Computed values

| compound | space group | case | functional | remark | result |
|---|---|---|---|---|---|
| Hf(OMe)4 adsorbed on TiN(111), with a full layer of NH in the places of the next N | - | coverage 1.08 × 10¹⁴ cm⁻², molecular state | rev-vdW-DF2 | an idealized termination | minimum Hf-N distance between adsorbate Hf and surface N 2.41 Å |
| wurtzite Al0.75Sc0.25N with In on 12.5% of the cation sites | - | stress-free, one quasi-random Al30Sc12In6N48 cell, uniform polarization reversal through the layered hexagonal structure | LDA | the same calculation in r2SCAN+rVV10 missed its lab check; real films switch at far lower fields | ideal coercive field from the steepest point of the switching energy profile, forward 15.9 MV/cm; ideal coercive field from the steepest point of the switching energy profile, backward 15.8 MV/cm |
| sinoite (Si₂N₂O) | - | B–H defect pair (B_Si–Hᵢ), charge +1, spin 1/2, about C1 symmetry, nucleus: N with 1 B at 1.64 Å and 2 Si at 1.80 to 1.82 Å, with the most spin | r2SCAN on HSE06 geometries | - | e²Qq/h (¹⁴N) 2.77 MHz; spin-up minus spin-down electron count in the atom's Voronoi cell 0.658 electrons |
| isolated system of one neutral magnesium atom and one neutral yttrium atom | - | μ < 0 if Y is δ−, lowest-energy electronic solution found | scalar-relativistic r2SCAN | - | dipole moment at a separation of 0.2 Å -1.38 D; dipole moment at a separation of 0.25 Å 2.14 D; dipole moment at a separation of 0.3 Å 2.44 D; dipole moment at a separation of 0.35 Å 2.87 D; dipole moment at a separation of 0.4 Å 3.42 D; dipole moment at a separation of 0.45 Å 4.06 D |
| a free-standing (10-10) film of 6 cation layers cut from wurtzite (P63mc) GaN | - | 2×1 cell, with 3 H2O taken up on each face per 33 Å² cell | r2SCAN+rVV10 | not checked against measurements; some molecules are loosely bound and turn easily; sensitive to the arrangement of H | unsigned vacuum potential jump ΔV_vac between opposite faces 0.00 eV; ionization energy shift with respect to the bare film (referenced to the bulk band edge, average of both faces) 0.28 eV |
| Mo | Im3̄m | substitutional Ru (Mo site) at the 1/2⟨111⟩ dislocation of edge character, 1/2⟨111⟩(110) slip system, dislocation line along ⟨112⟩, one defect every 7.7 Å along the dislocation | PBEsol | the same calculation in r2SCAN missed its lab check in other metals | defect–dislocation binding energy, positive for attraction 0.90 eV |
| vacant O site in amorphous In–Zn oxide (In:Zn = 1:5) | - | N = 150 atoms, sample 3, E_F − E_CBM = 0, with respect to ½O₂ | HISS | a learned potential made the glass; not checked against measurements | site-minimum formation energy, charge 0 3.03 eV |
| F-doped amorphous In-Zn-O (one F_O, In:Zn = 5:1) | - | O site with Zn–O = 2.07 Å and In–O = 2.16, 2.19, 2.33 Å before defect formation | HISS | a learned potential made the glass; not checked against measurements; one site in one model | reaction energy ΔE for V_O (charge 0) + ½F₂ → filled site (charge +1) with E_F at the conduction band minimum (negative if favourable) -5.38 eV; reaction energy ΔE for V_O (charge +2) + ½F₂ → filled site (charge +1) with E_F at the conduction band minimum (negative if favourable) -4.00 eV |
| SiO₂(101) (α-cristobalite) with a surface hydroxyl density of 4.9 nm⁻² in the form of single silanols | - | etch step (*O)3SiF + FNO(g) → (*O)2SiF2 + *ONO (FNO breaking the Si-O back bond), 1.63 nm² surface cell | transition-state theory on RPBE//r2SCAN+rVV10 | r2SCAN+rVV10 missed its lab check on barriers; a lower path may exist | common logarithm of the reaction frequency per free site in s⁻¹ at 25 °C, gas supplied at 1 Torr -18.2; common logarithm of the reaction frequency per free site in s⁻¹ at 250 °C, gas supplied at 1 Torr -10.1; common logarithm of the reaction frequency per free site in s⁻¹ at 600 °C, gas supplied at 1 Torr -5.6; common logarithm of the elementary-step rate constant in s⁻¹ at 25 °C, referenced to the adsorbed state -8.8 |
| clean Si(100)-p(2×2) surface with asymmetric dimers | - | surface Si atom (bonded to 3 Si, and to N of the adsorbate; 0.2 Å below the adsorbate-free surface's top heavy atom) beside intact adsorbed SiH3(NEt2), θ = 0.85 nm⁻² | r2SCAN+rVV10 | at best metastable, as a reacted form is lower | shortest Si–Si bond length 2.39 Å; Si-Si bond length (max) 2.44 Å; d(Si–N_ads) 1.96 Å |
| pristine W(100) | - | one impact of a neutral 8 eV He atom, target at 0 K, bombarded at normal incidence, line of incidence 0.53 Å from W in the surface plane and 1.73 Å from W 1.5 Å beneath it, depth zero at the highest host atom, negative on the vacuum side | r2SCAN molecular dynamics | one trajectory, not a mean | slab KE at t = 20.3 fs 0.43 eV; slab KE at t = 23.9 fs 0.42 eV; slab KE at t = 27.4 fs 0.41 eV; slab KE at t = 30.8 fs 0.39 eV; slab KE at t = 34.2 fs 0.36 eV; slab KE at t = 76.1 fs 0.13 eV |
| one Sb atom on free-standing monolayer 1T-PtS2 with two S vacancies, one in each face and as close as they can be | - | at the transition state for passing through | r2SCAN+rVV10 | - | energy cost of deforming the sheet 3.98 eV |
| amorphous Al₂O₃ with 7.2 OH groups/nm² | - | surface Al atom (bonded to 5 O, and to O of the adsorbate; 1.9 Å below the adsorbate-free surface's top heavy atom) beside intact adsorbed SiMe3(OEt), θ = 0.90 nm⁻² | HSE06 ΔSCF on r2SCAN+rVV10 geometries | its lab check passed, but had no case like this; one small patch, and a learned potential made the glass; the surface is metastable, as it has a lower form; its calibration, in a metal, may not carry over | BE(Al 2p3/2) relative to E_vac of the surface prior to adsorption (single-line experimental calibration) 79.95 eV |
| the gas-phase dissociative electron attachment e⁻ + BrF3 → BrF2 + F⁻ | - | - | B2GP-PLYP-D3(BJ)//ωB97X-D3(BJ) | not checked against measurements | minimum energy thermochemically required for the reaction at 0 K -1.12 eV |
| N at the Σ13 (320)[001] symmetric tilt grain boundary in fcc Cu | - | 1.45 solute atoms per nm² | RPBE | the same calculation in r2SCAN missed its lab check | minimum segregation energy over all sites, relative to the most stable bulk Cu site (negative if bound) -0.60 eV |
| V_Ru on the Al/Ru-terminated (103) surface of Os₂Al₃-type Ru₂Al₃ | - | bulk-terminated, minimum-surface-energy termination | PBEsol | the same calculation in r2SCAN missed its lab check on pure metals' adatoms; uses lower magnetic states in which it wasn't relaxed | migration energy E_m for motion along [010] 1.48 eV; diffusion activation energy Q = E_f + E_m along [010], stoichiometric crystal at 300 °C 1.67 eV |
| amorphous multicomponent oxide with In, Ga and Zn cations in a mole ratio of 1:3:2 | - | O atom (neighbours Ga at 1.83 Å (which has 4 O), Zn at 1.96 Å (5 O), In at 2.04 Å (4 O); 2.84 Å from the defect) at an O vacancy (charge +1; the missing O was bonded to 2 In, 1 Ga and 1 Zn; nearest metals In at 2.0 Å, In at 2.0 Å, Ga at 2.2 Å, Zn at 2.5 Å and Zn at 3.6 Å) | HSE06 on r2SCAN geometries | not checked against measurements; a learned potential made the glass; this form is never the stable one in HSE06 | isotropic ¹⁷O hyperfine constant a_iso -57.0 MHz; principal ¹⁷O HFCC (smallest in magnitude) -46.0 MHz; ¹⁷O HFC tensor principal value of intermediate magnitude -46.1 MHz; largest-magnitude principal value of the ¹⁷O hyperfine tensor -78.8 MHz |
| reaction of H₂O₂ with SiF₃(SiH₂OH) in water to give H₂O and SiF₃(OSiH₂OH) | - | solutes in molecular (undissociated) form, 1 M in pure water, implicit solvation only | ωB97M-V/C-PCM//B3LYP-D4 | checked against only a few measurements | free-energy change ΔG from reactants to products at 25 °C -574.1 kJ/mol |
| HfF₄ (bulk) | C2/c | etch reaction HfF4(s) + 4 HNMe2(g) → Hf(NMe2)4(g) + 4 HF(g) | RPBE//r2SCAN+rVV10 | only r2SCAN+rVV10 has a lab check's verdict | overall reaction energy per atom removed 5.70 eV |
| bare amorphous InGaZnO₄ substrate | - | F atom (in a molecule with no bond to the surface; bonded to C; one of 3 alike) of intact adsorbed CHF3, θ = 0.86 nm⁻² | HSE06 ΔSCF on r2SCAN+rVV10 geometries | its lab check passed, but had no case like this; one small patch, and a learned potential made the glass | BE(F 1s) relative to E_vac of the surface prior to adsorption (single-line experimental calibration) 694.28 eV |
| amorphous multicomponent oxide with In, Ga and Zn cations in a mole ratio of 1:2:1 | - | H atom (no metal; nearest O at 2.42 and 2.93 Å; H at 0.748 Å) at an O vacancy holding two H (charge +1; as H2; the missing O was bonded to 1 In, 1 Ga and 1 Zn; nearest metals Ga at 2.0 Å, Zn at 2.0 Å, In at 2.9 Å, Ga at 3.1 Å and Ga at 3.2 Å) | HSE06 on r2SCAN geometries | not checked against measurements; a learned potential made the glass; this form is never the stable one in HSE06 | isotropic hyperfine coupling a_iso(¹H) 3.3 MHz; smallest-magnitude principal value of the ¹H hyperfine tensor 0.1 MHz; principal value of A(¹H) with the second-largest magnitude -2.7 MHz; principal value of A(¹H) with the largest magnitude 12.5 MHz |
| dissociation of adsorbed cyclo[C(CH₂CH₃)(SiCl)CHCHCHCH] into adsorbed EtCp and SiCl on the Ru/Si-terminated (110) surface of CsCl-type RuSi | - | - | harmonic transition-state theory on RPBE//rev-vdW-DF2 | - | log10 of the rate constant of the forward reaction in s⁻¹ at 200 °C 7.3; log10 of the rate constant of the forward reaction in s⁻¹ at 300 °C 8.5; log10 of the rate constant of the forward reaction in s⁻¹ at 400 °C 9.3; log10(k_rev/s⁻¹) at 300 °C, per site at unit coverages 8.7 |
| Ta(HI)(NH)I* dissociation into Ta(NH)I* + HI* on the nitrogen-terminated (101̄1) surface of ε-TaN | - | - | optB88-vdW//rev-vdW-DF2 | the same calculation in rev-vdW-DF2 missed its lab check | activation barrier relative to the adsorbed reactant 0.12 eV |
| elementary step Co(CH₂CHCH)(CO)₃* + * → Co(CO)₃* + CH₂CHCH* on Co(0001) | - | - | r2SCAN+rVV10//rev-vdW-DF2 | this method puts whole depositions too far uphill; its magnetic state may differ from rev-vdW-DF2's; a ligand is bound by another atom than usual | surface reaction energy ΔE, each adsorbate in its own cell -0.29 eV |